Calculated properties

At the GGA-PBEsol level, rhombohedral ordered Cd0.6Zn0.4S0.6Se0.4 in R3m (uniaxially strained by -3% along [1-100]) shows a directional harmonic mean hole mass ⟨1/mh*⟩⁻¹ of 0.244 mₑ, an elastic strain energy of 4.139 meV atom⁻¹ and a uniaxial stress (tension positive) of -1.691 GPa.
At the GGA-PBE level, tetragonal Ca2O6SbTa in I4/m (at a pressure of 2 GPa) shows a directional harmonic mean hole mass ⟨1/mh*⟩⁻¹ of 0.379 mₑ.